Calculated properties

We ran PET-OMAD-S (machine-learned potential) on scheelite-type RbTcO4 [I41/a] and found that its second-order elastic constant C44 is 9.38 GPa, its Poisson's ratio (Hill) is 0.312, its longitudinal wave velocity of the polycrystalline aggregate is 2.884 km s⁻¹, its polycrystalline transverse sound velocity is 1.506 km s⁻¹ and its Debye temperature ΘD from the average sound velocity is 189.4 K. When Zr2W [C2/m] (on the lattice of Ti2W) is calculated with GGA-PBEsol, the frequency of the lowest Γ-point optical mode (negative values denote imaginary frequencies) is 94.03 cm^-1. We ran vdW-DF3-opt1 on tetragonal V8MoWAl2 [I4/mmm, #139] and found that its mean atomic volume is 13.7 Å³/atom. We ran GGA-PBEsol on Sc4N2O3 [C2/m] and found that its calculated Eg^dir is 2.000 eV.